Computed values

Within RPBE, In<sub>4</sub>Y<sub>2</sub>ScAlN<sub>8</sub> [P3m1, trigonal] is found to have a conduction-band effective mass of 0.18 m_e.